Computed values

Within PBE+D3(BJ), ordered InSe$_{0.75}$S$_{0.25}$ (space group P3m1) ([1-100] axis strained uniaxially by +1%) is found to have an a of 4.014 angstrom, a unit-cell parameter c of 16.37 angstrom, a ρ$_{calc}$ of 5.328 g/cm3, an average nearest-neighbor distance of 2.626 angstrom, a minimum distance from S to its nearest neighbors of 2.560 angstrom and a maximum distance from S to its first-shell neighbors of 2.566 angstrom.
SnGeSi$_{10}$ (space group Cm) was studied in DFT-PBEsol, where its a equals 17.09 angstrom, its unit-cell parameter b equals 3.916 angstrom, its unit-cell parameter c equals 7.838 angstrom, its ρ$_{calc}$ equals 3.071 g/cm3, its average nearest-neighbor distance equals 2.375 angstrom and its lattice parameter β (conventional cell) equals 103.3 deg.
Within DFT-PBEsol, NbSiC$_{2}$ (space group R3m) is found to have an a of 3.187 angstrom, a unit-cell parameter c of 16.57 angstrom, a ρ$_{calc}$ of 4.956 g/cm3 and an average nearest-neighbor distance of 1.955 angstrom.
A sheet of WMoSe4 was studied in DFT (r2SCAN), where its a equals 3.318 angstrom, its unit-cell parameter b equals 5.750 angstrom, its average nearest-neighbor distance equals 2.532 angstrom, its out-of-plane distance between the outermost atoms equals 3.320 angstrom, its minimum distance from Se to its nearest neighbors equals 2.529 angstrom and its maximum distance from Se to its first-shell neighbors equals 2.539 angstrom.